crystal  case  method  remark  result
freestanding HfO2 membrane with (101) faces and 6 cation layers, derived from the tetragonal P42/nmc polymorph  Miller indices based on a 3.6 × 3.6 × 5.2 Å unit cell, unpassivated, 2 Sm_Hf + 1 V_O per 45 Å² cell, Sm in the first subsurface cation layer  r2SCAN+rVV10  not checked against measurements; the doped film is only metastable  site-averaged samarium effective coordination number 7.6; average Sm bond length 2.364 Å; mean net atomic charge of Sm from Bader analysis 2.15 e; minimum Sm–Sm separation 3.58 Å; shortest Sm–vacancy distance d(Sm–V_O) 4.01 Å; change in bond vectors far from the dopant atoms (mean) 0.04 Å
bare Cu(111)  C atom (bonded to O and W; one of 4 alike) of intact adsorbed W(CO)6, coverage 1.14 per nm²  r2SCAN ΔSCF on r2SCAN+rVV10 geometries  its lab check passed, but had no case like this; at best metastable, as a reacted form is lower  Fermi-referenced C 1s XPS binding energy calibrated to a single measured peak 286.31 eV
Al0.75Sc0.25N in the flat-layer P6_3/mmc-type hexagonal structure (planarity imposed), 2.08% of cation sites occupied by Gd  relaxed lattice parameters and positions (zero stress), one Al35Sc12GdN48 SQS, no configurational averaging  r2SCAN+rVV10  not checked against measurements  energy referenced to the wurtzite polymorph 123.9 meV per formula unit
In2O3 (Ia-3) with Ti on 3.12% of the In sites (9.5×10²⁰ cm⁻³)  periodic array of neutral dopants, site beside 6 O, at the undoped r2SCAN lattice, site symmetry 2, no spin-orbit coupling  TASK on r2SCAN geometries  the same calculation in HSE06 missed its lab check; another form is close in energy, and other methods may prefer it  EF − EV 3.773 eV; upward shift of the absorption onset energy 1.119 eV; electron optical effective mass 0.420 m0; unscreened plasma energy ħω_p 1.77 eV
a free-standing (001) film of 6 cation layers cut from polar orthorhombic (Pca21) HfO2  polar axis c, 1×2 cell, with 2 × (OH⁻ added on the positive face and H⁺ added on the negative face), doped with 1 Mg for Hf and 1 O vacancy per 52 Å² cell, dopants in the outermost cation layer at the polarization's negative face  PBEsol on r2SCAN+rVV10 geometries  not checked against measurements  solution energy (taking up rock-salt MgO and giving off monoclinic HfO2) -0.230 eV per Mg
interstitial O at the coincidence interface of B20 CoSi(001) with N-terminated TiN(111)  areal solute density 1/1.15 nm⁻², commensurate 6:15 surface cells, θ = 0°, ε(TiN) = 1.5%, -2.4%  PBEsol  not checked against measurements; an idealized interface, with no sites tried inside the TiN; the interface was relaxed in a higher electronic state  E_seg at the most stable site, relative to a bulk CoSi interstitial site (negative = bound) -2.96 eV
hydroxylated rutile SnO2(110), with 4.7 terminal OH and 4.7 bridging OH per nm²  band of the torsion of OH bonded to Sn (3 modes per cell), 1.3 nm² supercell  r2SCAN+rVV10  such values missed their lab check in r2SCAN+rVV10  intensity-weighted ⟨ν̃_harm⟩ 575 1/cm; harmonic wavenumber with deuterium substituted for hydrogen 427 1/cm
amorphous ternary oxide containing indium and gallium in a mole ratio of 3 to 1  O atom (bonded to 2 In and 1 Ga; 2.93 Å from the defect) at interstitial H (charge +1; as a hydroxyl; nearest metals Ga at 2.5 Å, In at 2.7 Å, Ga at 2.9 Å, Ga at 3.2 Å and In at 3.2 Å)  r2SCAN  such values missed their lab check; a learned potential made the glass  electric quadrupole coupling constant C_Q of the O-17 nucleus 5.18 MHz; quadrupole asymmetry parameter η 0.58
(CH3)3CN-precovered Mo(110) (2.9 (CH3)3CN per nm²) with adsorbed BH2  1.75 nm² surface supercell  r2SCAN+rVV10//rev-vdW-DF2  the same calculation in rev-vdW-DF2 missed its lab check on clean surfaces; the clean surface's cell may differ in width  shift in adsorption energy vs. the clean surface (positive if weaker) 0.08 eV
amorphous ternary oxide containing indium and zinc in a mole ratio of 1 to 3  O atom (bonded to 4 Zn; 2.62 Å from the defect) at interstitial H (charge -1; as H on metal; nearest metals Zn at 1.8 Å, Zn at 1.9 Å, In at 2.1 Å, Zn at 2.9 Å and Zn at 3.0 Å)  r2SCAN  such values missed their lab check; a learned potential made the glass; usually not the lowest form at this charge  electric quadrupole coupling constant C_Q of the O-17 nucleus 4.45 MHz; quadrupole asymmetry parameter η 0.33
SiGe (F-43m) with P on 1.56% of the Si sites (3.7×10²⁰ cm⁻³)  ordered alloy, periodic array of neutral dopants, at the undoped r2SCAN lattice, no spin-orbit coupling  TASK on r2SCAN geometries  not checked against measurements  EF − EC (undoped host with the same number of electrons in jellium) 0.148 eV
isolated neutral H–Br diatomic system  state: lowest found, energy reference: free atoms  scalar-relativistic ωB97M-V  not checked against measurements  interatomic potential energy U(r) at r = 0.05 Å 6785.7 eV; interatomic potential energy U(r) at r = 0.07 Å 4251.8 eV; interatomic potential energy U(r) at r = 0.1 Å 2495.0 eV; interatomic potential energy U(r) at r = 0.125 Å 1740.8 eV; interatomic potential energy U(r) at r = 0.15 Å 1267.3 eV; interatomic potential energy U(r) at r = 0.2 Å 725.2 eV
4H-silicon carbide  complex of an oxygen interstitial defect and an oxygen interstitial defect (O(i)–O(i)), 4H polytype, charge -1, spin 1/2, about C1 symmetry, nucleus: O with 1 C at 1.42 Å and 2 Si at 1.63 to 2.10 Å, part of the defect, 3.0 Å from the atom with the most spin  r2SCAN on HSE06 geometries  this charge is never the stable one  e²qQ/h for ¹⁷O -7.75 MHz; integrated spin magnetization in the atom's Voronoi volume 0.000 electrons
polar orthorhombic (Pca21) Hf0.5Zr0.5O2 with Ce on 6.25% of the cation sites  (111) film at -2% biaxial strain, one quasi-random Hf15Zr15Ce2O64 cell, uniform polarization reversal through the tetragonal structure  HSE06 on r2SCAN+rVV10 geometries  not checked against measurements  switching barrier Eb 43.1 meV per formula unit
bare W(110) surface  surface W atom (bonded to 10 W, and to C of the adsorbate; level with the adsorbate-free surface's top heavy atom; one of 3 alike) beside reacted tricarbonyl(2,3-dimethylbutadiene)ruthenium (split into C8H10O2Ru (on W) and CO (on W)), surface coverage 0.88 nm⁻²  r2SCAN on r2SCAN+rVV10 geometries  other products may be lower  W Bader charge (ground state) 0.07 e; W Bader charge (core-hole state, incl. hole charge) -0.50 e; spread of initial-state W 4f7/2 binding-energy shifts over like sites (maximum minus minimum) 0.27 eV
the reaction TiCpCl3* + Al(CH3)2Cl* → TiCpCl2* + Al(CH3)2Cl2* on Al-terminated γ-TiAl(110)  -  optB88-vdW//rev-vdW-DF2  this method puts whole depositions too far uphill  energy of reaction with all species adsorbed separately -0.85 eV